First-principles data

Crystal & Space group & measured & Theory & E_f [eV atom⁻¹] \\
\hline
NiAs-type VP & P63/mmc & formation enthalpy = -255.2 kJ/mol (298 K, relative to red phosphorus) & PET-MAD-S 1.6 (machine-learned potential) & -0.90 \\